Computed values

Compound & Symmetry & Case & Theory & Remark & Result \\
\hline
orthorhombic Hf$_{0.5}$Zr$_{0.5}$O$_{2}$ capacitor with TiN(111) electrodes and an excess of 5.6 oxygen atoms per nm² & - & Ti atom (bonded to 1 C at 2.09 Å and 5 N at 2.10 to 2.17 Å; bonded to the added C; 2.3 Å into the electrode from the electrode's outer plane that the polarization points towards) at C on N's site (1.1 Å into the electrode from the electrode's outer plane that the polarization points towards) in a stack & r²SCAN ΔSCF & atoms' shifts narrowly missed their lab check; one small model of the interface; the oxide has a head-to-head domain wall & Ti 2p CLS vs. the same atom with the defect absent -0.09 eV \\
tetragonal SrTiO3 & I4/mcm & Os on Ti's site, charge +4, atom: Ti with 6 O at 1.92 to 2.01 Å, 5.5 Å from the defect & PBEsol ΔSCF on r²SCAN geometries & such values missed their lab check, which had only other elements & Ti 2p core-level binding energy shift from the defect-free crystal 0.12 eV \\